Calculated properties

tetragonal Ir5NbW4 (space group P4/mmm) by DFT-r2SCAN -> unscreened plasma energy of free electrons 7.03 eV, least unscreened plasma energy over polarisations 5.66 eV, lowest plasmon 14.36 eV, sunlight absorbed by an opaque piece 38 %, daylight through a 10 nm film 14 %, width of hyperbolic range 0.00 eV
orthorhombic GaRu3Y3 (space group Cmcm) by DFT-r2SCAN -> unscreened plasma energy of free electrons 2.67 eV, least unscreened plasma energy over polarisations 2.41 eV, lowest plasmon 13.91 eV, plasmonic quality −ε1/ε2 at 633 nm 0.05, sunlight absorbed by an opaque piece 42 %, daylight through a 10 nm film 22 %
HfTa4B6 (space group Cmmm) by DFT-r2SCAN -> unscreened plasma energy of free electrons 4.25 eV, least unscreened plasma energy over polarisations 4.05 eV, lowest plasmon 23.00 eV, sunlight absorbed by an opaque piece 43 %, daylight through a 10 nm film 25 %, width of hyperbolic range 0.00 eV
Bi5O2S5 (space group C2/m) by DFT-r2SCAN -> unscreened plasma energy of free electrons 1.78 eV, least unscreened plasma energy over polarisations 1.48 eV, lowest plasmon 17.94 eV, sunlight absorbed by an opaque piece 63 %, daylight through a 10 nm film 34 %, width of hyperbolic range 0.00 eV
monoclinic NbSe4Zr (space group C2/m) by r2SCAN+rVV10 -> unscreened plasma energy of free electrons 3.22 eV, least unscreened plasma energy over polarisations 1.20 eV, lowest plasmon 19.69 eV, sunlight absorbed by an opaque piece 62 %, daylight through a 10 nm film 51 %, width of hyperbolic range 0.32 eV
orthorhombic LaNi2ScSi4 (space group Amm2) by DFT-r2SCAN -> unscreened plasma energy of free electrons 4.35 eV, least unscreened plasma energy over polarisations 3.43 eV, lowest plasmon 15.99 eV, sunlight absorbed by an opaque piece 46 %, daylight through a 10 nm film 25 %, width of hyperbolic range 0.00 eV
tetragonal AlGaPdRh (space group P4mm) by DFT-r2SCAN -> unscreened plasma energy of free electrons 6.08 eV, least unscreened plasma energy over polarisations 5.32 eV, lowest plasmon 19.01 eV, plasmonic quality −ε1/ε2 at 633 nm 0.32, sunlight absorbed by an opaque piece 40 %, daylight through a 10 nm film 45 %
TaVPd (space group P4/nmm) by DFT-r2SCAN -> unscreened plasma energy of free electrons 4.68 eV, least unscreened plasma energy over polarisations 3.45 eV, lowest plasmon 11.91 eV, sunlight absorbed by an opaque piece 41 %, daylight through a 10 nm film 16 %, width of hyperbolic range 0.00 eV
orthorhombic CaIr2Zn5 (space group Immm) by DFT-r2SCAN -> unscreened plasma energy of free electrons 4.87 eV, least unscreened plasma energy over polarisations 4.79 eV, lowest plasmon 12.08 eV, plasmonic quality −ε1/ε2 at 633 nm 0.22, sunlight absorbed by an opaque piece 37 %, daylight through a 10 nm film 25 %
Ta5Rh (space group Cmmm) by DFT-r2SCAN -> unscreened plasma energy of free electrons 5.13 eV, least unscreened plasma energy over polarisations 4.01 eV, lowest plasmon 22.09 eV, plasmonic quality −ε1/ε2 at 633 nm 0.29, sunlight absorbed by an opaque piece 33 %, daylight through a 10 nm film 18 %
PdPtTe4 (space group P2/m) by r2SCAN+rVV10 -> unscreened plasma energy of free electrons 4.43 eV, least unscreened plasma energy over polarisations 4.12 eV, lowest plasmon 18.68 eV, plasmonic quality −ε1/ε2 at 633 nm 0.56, sunlight absorbed by an opaque piece 31 %, daylight through a 10 nm film 18 %
trigonal Cu2MgP2 (space group P-3m1) by DFT-r2SCAN -> unscreened plasma energy of free electrons 5.51 eV, least unscreened plasma energy over polarisations 3.90 eV, lowest plasmon 2.66 eV, width of clear window above plasmon 0.00 eV, plasmonic quality −ε1/ε2 at 633 nm 1.5, sunlight absorbed by an opaque piece 38 %
Sr3Rh2Zn4 (space group C2/m) by DFT-r2SCAN -> unscreened plasma energy of free electrons 4.29 eV, least unscreened plasma energy over polarisations 3.19 eV, lowest plasmon 6.04 eV, plasmonic quality −ε1/ε2 at 633 nm 0.28, sunlight absorbed by an opaque piece 40 %, daylight through a 10 nm film 32 %
tetragonal IrNiSn4 (space group P4/mmm) by DFT-r2SCAN -> unscreened plasma energy of free electrons 5.06 eV, least unscreened plasma energy over polarisations 4.66 eV, lowest plasmon 15.68 eV, sunlight absorbed by an opaque piece 42 %, daylight through a 10 nm film 21 %, width of hyperbolic range 0.00 eV
tetragonal In3PtSr (space group I4mm) by DFT-r2SCAN -> unscreened plasma energy of free electrons 5.50 eV, least unscreened plasma energy over polarisations 5.35 eV, lowest plasmon 10.83 eV, plasmonic quality −ε1/ε2 at 633 nm 0.89, sunlight absorbed by an opaque piece 35 %, daylight through a 10 nm film 38 %
Sc5Mg4Pt4 (space group I4/m) by DFT-r2SCAN -> unscreened plasma energy of free electrons 2.72 eV, least unscreened plasma energy over polarisations 2.47 eV, lowest plasmon 12.33 eV, plasmonic quality −ε1/ε2 at 633 nm 0.30, sunlight absorbed by an opaque piece 41 %, daylight through a 10 nm film 30 %
tetragonal In4Sn4Sr (space group P42/nmc) by DFT-r2SCAN -> unscreened plasma energy of free electrons 2.47 eV, least unscreened plasma energy over polarisations 2.13 eV, lowest plasmon 11.82 eV, plasmonic quality −ε1/ε2 at 633 nm 0.75, sunlight absorbed by an opaque piece 25 %, daylight through a 10 nm film 12 %
tetragonal GaMn3Pd4 (space group I4/mmm) by DFT-r2SCAN -> unscreened plasma energy of free electrons 3.89 eV, least unscreened plasma energy over polarisations 3.76 eV, sunlight absorbed by an opaque piece 42 %, daylight through a 10 nm film 19 %, width of hyperbolic range 0.00 eV, mean interband ε2 from 800 to 2500 nm 35
tetragonal Ni2PtSi2 (space group P4/mbm) by DFT-r2SCAN -> unscreened plasma energy of free electrons 2.75 eV, least unscreened plasma energy over polarisations 2.64 eV, lowest plasmon 21.34 eV, sunlight absorbed by an opaque piece 49 %, daylight through a 10 nm film 24 %, width of hyperbolic range 0.00 eV
monoclinic GeRuY2 (space group P21/m) by DFT-r2SCAN -> unscreened plasma energy of free electrons 1.92 eV, least unscreened plasma energy over polarisations 1.44 eV, lowest plasmon 14.51 eV, plasmonic quality −ε1/ε2 at 633 nm 0.16, sunlight absorbed by an opaque piece 44 %, daylight through a 10 nm film 27 %
monoclinic RhS4Sn (space group C2/m) by r2SCAN+rVV10 -> unscreened plasma energy of free electrons 2.13 eV, least unscreened plasma energy over polarisations 1.48 eV, lowest plasmon 8.41 eV, sunlight absorbed by an opaque piece 66 %, daylight through a 10 nm film 59 %, width of hyperbolic range 0.07 eV
5H-CaAlSi (space group P-6m2) by DFT-r2SCAN -> unscreened plasma energy of free electrons 3.29 eV, least unscreened plasma energy over polarisations 2.06 eV, lowest plasmon 13.85 eV, sunlight absorbed by an opaque piece 55 %, daylight through a 10 nm film 40 %, width of hyperbolic range 0.00 eV
triclinic Ag3Al3Zn2 (space group P-1) by DFT-r2SCAN -> unscreened plasma energy of free electrons 7.12 eV, least unscreened plasma energy over polarisations 6.30 eV, lowest plasmon 13.09 eV, plasmonic quality −ε1/ε2 at 633 nm 1.3, sunlight absorbed by an opaque piece 19 %, daylight through a 10 nm film 21 %
tetragonal ordered Zr0.75Ti0.25Rh (space group P4/mmm) by DFT-r2SCAN -> unscreened plasma energy of free electrons 4.55 eV, least unscreened plasma energy over polarisations 4.15 eV, lowest plasmon 11.86 eV, plasmonic quality −ε1/ε2 at 633 nm 0.09, sunlight absorbed by an opaque piece 40 %, daylight through a 10 nm film 29 %
orthorhombic FeRuSc (space group Imma) by DFT-r2SCAN -> unscreened plasma energy of free electrons 3.88 eV, least unscreened plasma energy over polarisations 3.37 eV, lowest plasmon 9.46 eV, plasmonic quality −ε1/ε2 at 633 nm 0.21, sunlight absorbed by an opaque piece 37 %, daylight through a 10 nm film 18 %
TiV4W5 (space group P4/mmm) by DFT-r2SCAN -> unscreened plasma energy of free electrons 6.61 eV, least unscreened plasma energy over polarisations 5.25 eV, lowest plasmon 16.20 eV, sunlight absorbed by an opaque piece 35 %, daylight through a 10 nm film 19 %, width of hyperbolic range 0.00 eV
hexagonal C2Hf3S (space group P63/mmc) by DFT-r2SCAN -> unscreened plasma energy of free electrons 3.22 eV, least unscreened plasma energy over polarisations 2.58 eV, lowest plasmon 21.27 eV, sunlight absorbed by an opaque piece 48 %, daylight through a 10 nm film 31 %, width of hyperbolic range 0.00 eV
monoclinic HfN5Ti5 (space group C2/m) by DFT-r2SCAN -> unscreened plasma energy of free electrons 3.69 eV, least unscreened plasma energy over polarisations 3.02 eV, plasmonic quality −ε1/ε2 at 633 nm 0.57, sunlight absorbed by an opaque piece 36 %, daylight through a 10 nm film 29 %, mean interband ε2 from 800 to 2500 nm 42
Ga3Al (space group I4/mmm) by DFT-r2SCAN -> unscreened plasma energy of free electrons 12.33 eV, least unscreened plasma energy over polarisations 11.85 eV, lowest plasmon 14.14 eV, plasmonic quality −ε1/ε2 at 633 nm 3.6, sunlight absorbed by an opaque piece 7 %, daylight through a 10 nm film 8 %
monoclinic CuPdZn6 (space group C2/m) by DFT-r2SCAN -> unscreened plasma energy of free electrons 7.54 eV, least unscreened plasma energy over polarisations 6.73 eV, lowest plasmon 12.88 eV, plasmonic quality −ε1/ε2 at 633 nm 0.74, sunlight absorbed by an opaque piece 27 %, daylight through a 10 nm film 23 %
Y2CuZn2 (space group Immm) by DFT-r2SCAN -> unscreened plasma energy of free electrons 3.73 eV, least unscreened plasma energy over polarisations 3.04 eV, lowest plasmon 12.51 eV, plasmonic quality −ε1/ε2 at 633 nm 0.69, sunlight absorbed by an opaque piece 36 %, daylight through a 10 nm film 34 %
monoclinic Au6Pd2Zr (space group C2/m) by DFT-r2SCAN -> unscreened plasma energy of free electrons 4.33 eV, least unscreened plasma energy over polarisations 4.25 eV, sunlight absorbed by an opaque piece 40 %, daylight through a 10 nm film 20 %, width of hyperbolic range 0.00 eV, mean interband ε2 from 800 to 2500 nm 37